First-principles data

BaCuB2O5 in C2 by RPBE => energy of formation -2.1 eV/atom
NdTe2 in P4/nmm by revPBE+D3 => energy of formation -1.3 eV/atom